Calculated properties

- monoclinic HgCuPO4 (No. 12): r2SCAN shifted to the HSE06 gap zero-frequency electronic refractive index 1.92, ion-clamped dielectric constant 3.67, 589 nm refractive index 1.97, long-wavelength birefringence 0.227, birefringence Δn at 589 nm 0.257, ν_d 20
- C16H15ClN4O2 (P-1): r2SCAN+rVV10 nitrogen 2p occupation number per atom 3.2, N 2p-band center vs. VBM (occupied states) -5.32 eV, chlorine 3p occupation number per atom 5.1, Cl 3p-band center vs. VBM (occupied states) -3.76 eV
- rhombohedral AlYH6 (No. 166): DFT-r2SCAN electric field gradient (EFG) V_zz at yttrium nuclei -0.70 ×10²¹ V/m², yttrium electric field gradient (EFG) asymmetry parameter 0.00, electric field gradient (EFG) V_zz at aluminum nuclei -1.80 ×10²¹ V/m², aluminum electric field gradient (EFG) asymmetry parameter 0.00, modulus of the aluminum nuclear quadrupole coupling e²Qq/h 6.40 MHz, highest nuclear quadrupole resonance frequency of aluminum 1.92 MHz
- Mn2PtZn (F-43m): DFT-r2SCAN reflectance at 450 nm 40 %, reflectance at 550 nm 46 %, reflectance at 633 nm 46 %, reflectance at 650 nm 47 %